With r2SCAN+rVV10 on rev-vdW-DF2 geometries, we obtain for an ordered monolayer of the alkyne C10H18 (R-C≡CH → RCC* + ½ H2, R = octyl) on bare Ir(111) substrate (surface density 5.24 molecules per nm², 1 in each cell) (remark: not checked against measurements) a substrate work function before coating of 5.64 eV.
Calculations on the etch step (*Ge)(*Si)Ge(OH)2 + H2O(g) + H2O(g) → (*Si)Ge(OH)3 + *GeH + H2O(g) (H2O breaking the Ge-Ge back bond, with a second H2O as the proton's relay; once the site has reacted with 1 H2O) on (2×1) Si$_{0.5}$Ge$_{0.5}$(100) with one hydrogen atom chemisorbed on each atom of the surface dimers (reactive Ge, pre-reaction bond lengths O 1.79, O 1.80, Si 2.40, Ge 2.44 Å, 2.44 Å bond broken, 1.22 nm² supercell) with transition-state theory on r2SCAN+rVV10 (remark: this method missed its lab check on barriers; one random arrangement of the alloy) yield a common logarithm of the rate coefficient in s⁻¹ for crossing the barrier from the adsorbed state at 25 °C of -22.4, a common logarithm of the rate coefficient in s⁻¹ for crossing the barrier from the adsorbed state at 250 °C of -7.9 and a common logarithm of the rate coefficient in s⁻¹ for crossing the barrier from the adsorbed state at 600 °C of -0.2.
With DFT-LDA, we obtain for ZrO$_2$, tetragonal, S.G. P42/nmc, cation sites 3.12% Si and 3.12% Sn (zero pressure, one Zr$_{30}$SiSnO$_{64}$ SQS) (remark: the same calculation in r2SCAN+rVV10 missed its lab check) a mean static dielectric constant at fixed strain of 36.4, a smallest principal static relative permittivity, strain-clamped of 23.2, a second-largest principal static permittivity at constant strain of 42.0 and an ε$_{max}$^S (static, largest principal value) of 44.1.
With RPBE ΔSCF on r2SCAN+rVV10 geometries, we obtain for a C atom (in C4O4W; bonded to O and W) of the adsorbed product of the step W(CO)5* → W(CO)4* + CO* (earlier: W(CO)6 dissociates at its bond to CO) on bare Ta(110) (coverage 0.81 per nm²) (remark: its lab check passed, but had no case like this; the product may have lower forms) a BE(C 1s) relative to the Fermi edge with single-line experimental calibration of 285.27 eV.
With r²SCAN, we obtain for an O atom (bonded to 1 In and 3 Zn; 3.16 Å from the defect) at interstitial H (charge +1; as a hydroxyl; nearest metals Ga at 2.3 Å, Zn at 2.4 Å, Zn at 2.5 Å, Zn at 2.5 Å and Ga at 2.9 Å) in amorphous InGaZnO4 of low density (5.53 g/cm³) (remark: such values missed their lab check; a learned potential made the glass) a ¹⁷O C_Q of 3.24 MHz and an EFG tensor asymmetry of 0.86.
Calculations on a pair made of an interstitial H atom and a substitutional F impurity at the O site in ZnO (overall spin moment 1 μB when the defect charge is +1, 0 μB when it is 0) with HSE (remark: one charge is never the lowest (negative U); the pair isn't bound at some charges; one vibration describes it poorly; such barriers missed their lab check, and real ones can be far lower) yield a classical thermal barrier for electron capture from the 1D configuration-coordinate model, starting charge state +1 of 0.01 eV, a non-radiative electron-capture barrier by Marcus theory, starting from charge state +1 of 0.01 eV and a ΔE$_b$ for h⁺ capture (Marcus), initial charge state 0 of 0.00 eV.
Calculations on a pair made of a substitutional Mg impurity at the Ga site and a substitutional Al impurity at the Ga site in beta-Ga$_2$O$_3$ (space group C2/m, No. 12) (charge 0, spin 1/2, on the Ga site with 6 O at a mean 2.00 Å and the Ga site with 6 O at a mean 2.00 Å, about C1 symmetry, nucleus: Mg with 6 O at 1.97 to 2.17 Å, part of the defect, 2.17 Å from the atom with the most spin) with HSE (remark: the isotropic part lacks core polarization) yield an A$_{iso}$(²⁵Mg) of 1.80 MHz and a ²⁵Mg axial hyperfine parameter b (A∥ = a + 2b) of -0.26 MHz.
With r²SCAN, we obtain for O trapped at a vacancy of V in V2AlC (space group P63/mmc) (O next to 3 Al and 1 V) (remark: not checked against measurements) an E$_b$ of interstitial O to the vacancy (no ZPE, E$_b$ > 0 for attraction) of 0.40 eV and an E$_{bind}$(O_i–vacancy) incl. ZPE (attraction positive) of 0.40 eV.
With r2SCAN on HSE06 geometries, we obtain for O on N's site next to Zr on Al's site in wurtzite AlN (space group P63mc) (charge 0, spin 1, about Cs symmetry, nucleus: Al with 1 O at 1.82 Å and 3 N at 1.85 to 1.88 Å, 3.21 Å from the atom with the most spin, mean of 2 alike) (remark: the ground state is unsure; the isotropic part lacks core polarization) an a$_{iso}$(²⁷Al) of 6.06 MHz and an axial part b of the aluminum-27 hyperfine interaction (A∥ = A$_{iso}$ + 2b) of 0.52 MHz.
With B3LYP-D4/C-PCM, we obtain for the initial intermediate in the scission of the Si-N bond of SiF$_3$-NHSiF$_3$, a molecular model of silicon nitride, by H$_3$PO$_4$(aq) (3 further explicit waters, etchant at 1 mol/L, associative path; at this point: adduct) a Si–N distance to the leaving group of 1.730 angstrom, a Si–O distance to the incoming group of 1.831 angstrom and an angle between the newly formed bond and the leaving-group bond of 85 deg.
With G0W0@ωB97X-D3(BJ)//ωB97X-D3(BJ), we obtain for gaseous Y(NH2)(OiPr)2 (name: amidodiisopropoxoyttrium) (remark: not checked against measurements) an E$_B$ of occupied level 19 (numbered from the HOMO, degenerate levels grouped) of 32.4 eV.
With RPBE on rescaled r2SCAN geometries, we obtain for an interstitial F atom in AlTi$_2$N (space group P6$_3$/mmc, No. 194) (in 1 bar HF + 1 bar H$_2$, provided no compound precipitates) (remark: not checked against measurements) a log₁₀ solubility of F (F/host atomic ratio) at 100 °C of -13.2, a log₁₀ solubility of F (F/host atomic ratio) at 400 °C of -9.5 and a log₁₀ solubility of F (F/host atomic ratio) at 800 °C of -7.7.
Calculations on CpAl(CH$_3$CH(CH$_2$)CH$_3$)2 on Al/Ru-terminated RuAl(110) with detailed balance with unit sticking on r2SCAN+rVV10//rev-vdW-DF2 (remark: the same calculation in rev-vdW-DF2 missed its lab check on binding energies; an adsorbate's ring lies on the surface, and has nearly left its metal; the slab's lower magnetic state isn't used) yield a common logarithm of the desorption rate coefficient k$_{des}$ in s⁻¹ at 200 °C of -20.5, a common logarithm of the desorption rate coefficient k$_{des}$ in s⁻¹ at 300 °C of -13.2 and a common logarithm of the desorption rate coefficient k$_{des}$ in s⁻¹ at 400 °C of -8.0.
Calculations on an In atom (bonded to 6 O; 3.21 Å from the defect) at interstitial H (charge -1; as H on metal; nearest metals In at 1.9 Å, In at 2.0 Å, Zn at 2.9 Å, In at 3.1 Å and In at 3.1 Å) in amorphous In-Zn oxide (In:Zn = 2:1) with r²SCAN (remark: not checked against measurements; a learned potential made the glass; usually not the lowest form at this charge; without the cell's charged background, about 0.2 eV higher per unit of positive charge; with the core hole its sign may differ) yield an initial-state In 1s binding energy relative to the average for indium in the defect-free film of 0.08 eV and an initial-state indium 1s core-electron binding energy minus that of the same atom without the defect of 0.01 eV.
With r2SCAN+rVV10, we obtain for a surface Hf atom (bonded to 6 O, and to O of the adsorbate; 1.6 Å below the adsorbate-free surface's top heavy atom) beside the adsorbed product of the step O-H* + O-AlMe(OiPr)* → (O)2Al(OiPr)* + CH4 (earlier: AlMe2(OiPr) monomer binds at O-H and loses Me as CH4) on hydroxyl-covered monoclinic HfO$_2$($\bar{1}$11) with OH densities of 2.3 nm⁻² (terminal) and 2.3 nm⁻² (bridging) (adsorption density 0.76 nm⁻²) (remark: the product may have lower forms) a minimum bond distance r$_{min}$(Hf–O) of 2.02 angstrom, a d$_{max}$(Hf–O) of 2.23 angstrom and a hafnium–oxygen bond distance to the adsorbate of 2.41 angstrom.
With GGA-PBEsol, we obtain for the band of the rock of CH3 bonded to N (the 2nd highest in wavenumber of 3 such; 3 modes per cell) at the reacting site after the step O-H* + Hf(NMe2)4 → O-Hf(NMe2)3* + HNMe2 on MgO(111) hydroxylated to 13.1 bridging OH per nm² (slab model with a cell area of 0.9 nm²) (remark: such values missed their lab check in r2SCAN+rVV10; the product may have lower forms) an intensity-weighted band center in the harmonic approximation of 1101 cm-1.